a free-standing (011) film of 8 cation layers cut from monoclinic (P21/c) HfO2, in-plane lattice relaxed, with areas as cut, bare | LDA on r2SCAN+rVV10 geometries (remark: not checked against measurements) | surface energy (mean of both faces) 1.81 J/m2 | energy with respect to the bulk monoclinic (P21/c) phase 526.2 meV per cation | vacuum-level difference ΔE_vac between the two sides (absolute value) 0.01 eV
zinc-blende gallium phosphide in F-43m, Ru replacing Ga (RuGa), μ_tot(q = -1) = 2 μB, μ_tot(q = -2) = 3 μB | HISS (remark: the spin is unsure; such barriers missed their lab check, and real ones can be far lower) | classical electron capture barrier at charge -1 from the configuration coordinate diagram 0.17 eV | Marcus barrier for conduction-band electron capture by the -1 charge state 0.15 eV